silicon-I, substitutional rhenium impurity, in the growth that favours it most, with chemical potentials relative to the elements of -1.16 eV for Re and 0 eV for Si by r2SCAN with HSE06 band edges (remark: not checked against measurements) -> formation energy E_f of the defect with charge +1 for a Fermi level at the top of the valence band 3.90 eV, formation energy E_f of the defect with charge 0 for a Fermi level at the top of the valence band 4.03 eV, formation energy E_f of the defect with charge -1 for a Fermi level at the top of the valence band 4.51 eV, formation energy E_f of the defect with charge -2 for a Fermi level at the top of the valence band 6.18 eV, defect formation energy at mid-gap 3.94 eV
3C-SiC in F-43m, In on C's site, with the pure elements as reservoirs by HSE06 (remark: not checked against measurements) -> formation energy E_f of the defect with charge 0 for a Fermi level at the top of the valence band 9.79 eV, formation energy E_f of the defect with charge -1 for a Fermi level at the top of the valence band 11.81 eV
2H-MoSe2 in P63/mmc, Al on Mo's site, in the growth that favours it most, with chemical potentials relative to the elements of -2.48 eV for Al and -2.27 eV for Mo by r2SCAN+rVV10 with HSE06 band edges (remark: not checked against measurements) -> formation energy E_f of the defect with charge +1 for a Fermi level at the top of the valence band 3.17 eV, formation energy E_f of the defect with charge 0 for a Fermi level at the top of the valence band 2.91 eV, formation energy E_f of the defect with charge -1 for a Fermi level at the top of the valence band 3.42 eV, formation energy E_f of the defect with charge -2 for a Fermi level at the top of the valence band 4.37 eV, formation energy E_f of the defect with charge -3 for a Fermi level at the top of the valence band 5.71 eV, defect formation energy at mid-gap 2.72 eV
MgAl2O4 spinel in Fd-3m, Na on Mg's site, in the growth that favours it most, with chemical potentials relative to the elements of -2.44 eV for Na and -5.14 eV for Mg by r2SCAN with HSE06 band edges + a polaron self-interaction correction (remark: not checked against measurements) -> formation energy E_f of the defect with charge 0 for a Fermi level at the top of the valence band 2.20 eV
2H-molybdenum disulfide in #194, rhodium on the molybdenum site, in the growth that favours it most, with chemical potentials relative to the elements of -1.17 eV for Rh and -2.38 eV for Mo by r2SCAN+rVV10 with HSE06 band edges (remark: a lower state may be missing; the defect may not keep this charge in a larger cell; not checked against measurements) -> formation energy E_f of the defect with charge -3 for a Fermi level at the top of the valence band 6.96 eV
rutile GeO2 in P42/mnm, interstitial Ta, in the growth that favours it most, with chemical potentials relative to the elements of -4 eV for Ta by r2SCAN with HSE06 band edges (remark: a lower state may be missing; not checked against measurements) -> formation energy E_f of the defect with charge +1 for a Fermi level at the top of the valence band 6.16 eV
rutile titanium dioxide, aluminum on the titanium site, in the growth that favours it most, with chemical potentials relative to the elements of -6.62 eV for Al and -7.76 eV for Ti by r2SCAN with HSE06 band edges (remark: not checked against measurements) -> formation energy E_f of the defect with charge -1 for a Fermi level at the top of the valence band 2.09 eV, defect formation energy at mid-gap 0.40 eV
beta-gallium oxide, carbon on the gallium site, on the 4i site with 4 O neighbours at a mean 1.85 Å, in the growth that favours it most, with chemical potentials relative to the elements of 0 eV for C and -2.15 eV for Ga by r2SCAN with HSE06 band edges + a hydrogenic model with r2SCAN's band mass (remark: not checked against measurements) -> formation energy E_f of the defect with charge 0 for a Fermi level at the top of the valence band 3.10 eV